DFT results

Task: estimate the a collision-limit estimate on CCSD(T)//PBE0-D3(BJ) result for the gas-phase reaction InHEt2 → InHEt + Et (remark: not checked against measurements).
Answer: log10 of an upper bound on the high-pressure rate constant in s⁻¹ (200 °C) -7.4, log10 of an upper bound on the high-pressure rate constant in s⁻¹ (300 °C) -2.6 and log10 of an upper bound on the high-pressure rate constant in s⁻¹ (400 °C) 0.7

Q: What does a collision-limit estimate on ωB97M(2)//PBE0-D3(BJ) give for the gas-phase reaction La(iBu)3 → La(iBu)2 + iBu (remark: not checked against measurements)?
A: The log10 of an upper bound on the high-pressure rate constant in s⁻¹ (200 °C) is -9.7, the log10 of an upper bound on the high-pressure rate constant in s⁻¹ (300 °C) is -4.2 and the log10 of an upper bound on the high-pressure rate constant in s⁻¹ (400 °C) is -0.4.

Q: What does a collision-limit estimate on r2SCAN-D4//PBE0-D3(BJ) give for the gas-phase reaction AsH2(OtBu) → AsH2 + OtBu (remark: not checked against measurements)?
A: The log10 of an upper bound on the high-pressure rate constant in s⁻¹ (200 °C) is -9.3, the log10 of an upper bound on the high-pressure rate constant in s⁻¹ (300 °C) is -4.5 and the log10 of an upper bound on the high-pressure rate constant in s⁻¹ (400 °C) is -1.1.

Q: What does a collision-limit estimate on PBE0-D3(BJ) give for the gas-phase reaction [BaEt2]2 → 2 BaEt2 (remark: not checked against measurements)?
A: The log10 of an upper bound on the high-pressure rate constant in s⁻¹ (200 °C) is -1.5, the log10 of an upper bound on the high-pressure rate constant in s⁻¹ (300 °C) is 2.1 and the log10 of an upper bound on the high-pressure rate constant in s⁻¹ (400 °C) is 4.7.

Q: What does a collision-limit estimate on r2SCAN-D4//PBE0-D3(BJ) give for the gas-phase reaction MgCl(SH) → MgCl + SH (remark: not checked against measurements)?
A: The log10 of an upper bound on the high-pressure rate constant in s⁻¹ (200 °C) is -20.3, the log10 of an upper bound on the high-pressure rate constant in s⁻¹ (300 °C) is -13.8 and the log10 of an upper bound on the high-pressure rate constant in s⁻¹ (400 °C) is -9.3.

Q: What does a collision-limit estimate on PBE0-D3(BJ) give for the gas-phase reaction NbF2 → NbF + F (remark: not checked against measurements)?
A: The log10 of an upper bound on the high-pressure rate constant in s⁻¹ (200 °C) is -52.9, the log10 of an upper bound on the high-pressure rate constant in s⁻¹ (300 °C) is -40.8 and the log10 of an upper bound on the high-pressure rate constant in s⁻¹ (400 °C) is -32.3.

Task: estimate the a collision-limit estimate on ωB97M(2)//PBE0-D3(BJ) result for the gas-phase reaction Ti(MeCp)Br3 → Ti(MeCp)Br2 + Br (remark: not checked against measurements).
Answer: log10 of an upper bound on the high-pressure rate constant in s⁻¹ (200 °C) -16.2, log10 of an upper bound on the high-pressure rate constant in s⁻¹ (300 °C) -10.3 and log10 of an upper bound on the high-pressure rate constant in s⁻¹ (400 °C) -6.2

Q: What does a collision-limit estimate on PBE0-D3(BJ) give for the gas-phase reaction HfF4(NCMe) → HfF4 + MeCN (NCMe: acetonitrile) (remark: not checked against measurements)?
A: The log10 of an upper bound on the high-pressure rate constant in s⁻¹ (200 °C) is 8.9, the log10 of an upper bound on the high-pressure rate constant in s⁻¹ (300 °C) is 10.3 and the log10 of an upper bound on the high-pressure rate constant in s⁻¹ (400 °C) is 11.3.

Task: estimate the a collision-limit estimate on ωB97M-V//PBE0-D3(BJ) result for the gas-phase reaction GeH3(NMe2) → GeH2(NMe2) + H (remark: not checked against measurements).
Answer: log10 of an upper bound on the high-pressure rate constant in s⁻¹ (200 °C) -19.6, log10 of an upper bound on the high-pressure rate constant in s⁻¹ (300 °C) -13.2 and log10 of an upper bound on the high-pressure rate constant in s⁻¹ (400 °C) -8.7

Task: estimate the a collision-limit estimate on r2SCAN-D4//PBE0-D3(BJ) result for the gas-phase reaction TaF4(hmds) → TaF4 + hmds (hmds: bis(trimethylsilyl)amido) (remark: not checked against measurements).
Answer: log10 of an upper bound on the high-pressure rate constant in s⁻¹ (200 °C) -25.2, log10 of an upper bound on the high-pressure rate constant in s⁻¹ (300 °C) -17.1 and log10 of an upper bound on the high-pressure rate constant in s⁻¹ (400 °C) -11.4

Q: What does a collision-limit estimate on ωB97M-V//PBE0-D3(BJ) give for the gas-phase reaction SiH3(NH2) → SiH2(NH2) + H (remark: not checked against measurements)?
A: The log10 of an upper bound on the high-pressure rate constant in s⁻¹ (200 °C) is -25.4, the log10 of an upper bound on the high-pressure rate constant in s⁻¹ (300 °C) is -18.1 and the log10 of an upper bound on the high-pressure rate constant in s⁻¹ (400 °C) is -12.9.

Task: estimate the a collision-limit estimate on r2SCAN-D4//PBE0-D3(BJ) result for the gas-phase reaction SiH2(NEt2)2 → SiH2(NEt2) + NEt2 (remark: not checked against measurements).
Answer: log10 of an upper bound on the high-pressure rate constant in s⁻¹ (200 °C) -17.5, log10 of an upper bound on the high-pressure rate constant in s⁻¹ (300 °C) -10.8 and log10 of an upper bound on the high-pressure rate constant in s⁻¹ (400 °C) -6.1

Q: What does a collision-limit estimate on PBE0-D3(BJ) give for the gas-phase reaction WBr → W + Br (remark: not checked against measurements; a ground state's spin is unsure)?
A: The log10 of an upper bound on the high-pressure rate constant in s⁻¹ (200 °C) is -23.6, the log10 of an upper bound on the high-pressure rate constant in s⁻¹ (300 °C) is -17.0 and the log10 of an upper bound on the high-pressure rate constant in s⁻¹ (400 °C) is -12.4.

Q: What does a collision-limit estimate on PBE0-D3(BJ) give for the gas-phase reaction Ge(NMe2)3(OH) → Ge(NMe2)3 + OH (remark: not checked against measurements)?
A: The log10 of an upper bound on the high-pressure rate constant in s⁻¹ (200 °C) is -27.2, the log10 of an upper bound on the high-pressure rate constant in s⁻¹ (300 °C) is -19.3 and the log10 of an upper bound on the high-pressure rate constant in s⁻¹ (400 °C) is -13.8.

Q: What does a collision-limit estimate on r2SCAN-D4//PBE0-D3(BJ) give for the gas-phase reaction Ta(NEt)H3 → Ta(NEt)H2 + H (remark: not checked against measurements)?
A: The log10 of an upper bound on the high-pressure rate constant in s⁻¹ (200 °C) is -19.3, the log10 of an upper bound on the high-pressure rate constant in s⁻¹ (300 °C) is -13.0 and the log10 of an upper bound on the high-pressure rate constant in s⁻¹ (400 °C) is -8.6.

Task: estimate the a collision-limit estimate on r2SCAN-D4//PBE0-D3(BJ) result for the gas-phase reaction Ge(nPr)Cl3 → GeCl3 + nPr (remark: not checked against measurements).
Answer: log10 of an upper bound on the high-pressure rate constant in s⁻¹ (200 °C) -11.8, log10 of an upper bound on the high-pressure rate constant in s⁻¹ (300 °C) -6.2 and log10 of an upper bound on the high-pressure rate constant in s⁻¹ (400 °C) -2.3